| compound | space group | method | result |
|---|---|---|---|
| Al1 Co2 Fe2 | No. 166 | r2SCAN | density ρ 7.34 g/cm3; E_compound − E_competing phases 40 meV per atom; energy of cohesion 4.76 eV/atom; electronic DOS g(EF) 0.41 per eV per atom |
| Bi1 Na1 O2 | No. 15 | r2SCAN | ΔHf -1.5 eV/atom |